{"formula": "Zr2PtNi3In2", "sg": "No. 115", "xc": "GGA-PBEsol", "remark": "without LO-TO splitting", "highest zone-center phonon [cm-1]": 206}
{"formula": "Ca2PtO4", "sg": "No. 65", "xc": "DD-PBE0", "calculated smallest direct gap [eV]": 4.053}
{"formula": "ordered In0.5Ga0.5Bi", "sg": "No. 122", "xc": "PET-OMAD-S (machine-learned potential)", "bulk modulus [GPa]": 37}
{"formula": "BaClI", "sg": "No. 12", "xc": "rev-vdW-DF2", "remark": "doubtful", "electron effective mass [m_e]": 0.95}
{"formula": "ordered NiZr0.5Ti0.5", "sg": "No. 12", "case": "under 7.5 GPa", "xc": "r²SCAN", "longest distance from Zr to its first shell of neighbours [Å]": 2.658, "change in volume [%]": -4.405}
{"formula": "Cs2RbTl3I6", "sg": "C2/m", "xc": "vdW-DF-C09", "remark": "doubtful", "hole mass (harmonic mean over directions) [m_e]": 2.676}
{"formula": "NiCr2SnO6", "sg": "No. 146", "xc": "r²SCAN", "largest spin moment on one atom [μB]": 2.904}
{"formula": "V4WC4N", "sg": "R-3m", "xc": "GFN1-xTB (tight binding)", "volume [Å³/atom]": 8.8}
{"formula": "Zr2TaMn3", "sg": "No. 123", "case": "uniaxial strain ε = +1.6% along [001]", "xc": "optPBE-vdW", "calculated band gap [eV]": 0.00}
{"formula": "Sc3Cu2Cd", "sg": "P4/mmm", "xc": "HSE", "remark": "without LO-TO splitting", "highest zone-center phonon [cm-1]": 237}
{"formula": "Au5Zn3", "sg": "P4/mmm", "xc": "r²SCAN", "density of states within about 0.2 eV of the Fermi level [states/eV per atom]": 0.227}
{"formula": "Au2HgSiS2Se2", "sg": "No. 42", "xc": "HSE", "calculated band gap [eV]": 0.45}
{"formula": "ZrCoNi6", "sg": "No. 123", "xc": "vdW-DF-C09", "remark": "doubtful: it includes the strain energy of another functional's geometry", "formation energy [eV/atom]": -0.16}
{"formula": "Sc3NiZn2", "sg": "No. 164", "case": "under 6 GPa", "xc": "r²SCAN", "density of states within about 0.2 eV of the Fermi level [states/eV per atom]": 0.619}
{"formula": "NbMoN2", "sg": "No. 187", "xc": "PET-OMat-S (machine-learned potential)", "volume [Å³/atom]": 10.6}
{"formula": "ZrNbMo2Cr4C4", "sg": "No. 107", "case": "under 7.5 GPa", "xc": "r²SCAN", "density of states within about 0.4 eV of the Fermi level [states/eV per atom]": 0.583}